First-principles data

With HSE06 ΔSCF, we obtain for a Si atom (bonded to 3 Si at 2.37 to 2.42 Å; 1.9 Å from the defect's centre; 3.9 Å into the Si from the interface) at a Si vacancy (charge +1; spin moment 1 μB; 4.8 Å into the Si from the interface) in a stack of Si(001)–SiO2 interface model 3 (remark: atoms' shifts narrowly missed their lab check; one small model of the interface; the mean of any spin-split line; the frozen core made Si's shifts 12% too large in test molecules) a ΔBE(Si 2p) vs. the interior mean of defect-free Si of 0.69 eV.

Calculations on substitutional Y in diamond cubic silicon (space group Fd-3m) (charge -1, atom: Si with 3 Si at 2.33 to 2.34 Å and 1 Y at 2.78 Å, 2.8 Å from the defect) with PBEsol ΔSCF on r²SCAN geometries (remark: such values missed their lab check; one k-point can split like atoms by about 0.3 eV; the frozen core may make Si's shifts 10 to 20% too large) yield a change in silicon 2p binding energy from its perfect-crystal value of -0.96 eV.

Calculations on a Si atom (bonded to 1 O at 1.69 Å, 1 H at 1.72 Å and 3 C at 1.90 to 1.91 Å; bonded to the added H; 0.8 Å into the 4H-SiC from the interface at the Si face (0001) of 4H-SiC) at interstitial H (charge -1; 2.5 Å into the 4H-SiC from the interface at the Si face (0001) of 4H-SiC) in a stack of SiO2 on 4H-SiC(0001) and (000-1) with PBEsol ΔSCF on HSE06 geometries (remark: atoms' shifts narrowly missed their lab check; one small model of the interface; the frozen core made Si's shifts 12% too large in test molecules) yield a Si 2p core-level shift relative to the same atom in the defect-free structure of -0.79 eV, an initial-state Si 2p binding energy shift relative to the same atom in the defect-free structure of -0.67 eV and a contribution of final-state screening to the silicon 2p XPS shift compared with the same atom without the defect of -0.12 eV.